Computed values

Formula & Symmetry & Case & Theory & Remark & Highest zone-center phonon frequency [cm⁻¹] \\
\hline
B2AsSb & R3m & - & PBEsol & without LO-TO splitting & 679 \\
HfZrRu2Sb2 & P-4m2, no. 115 & +2.4% uniaxial strain along [110], other dimensions held & r²SCAN & without LO-TO splitting & 197 \\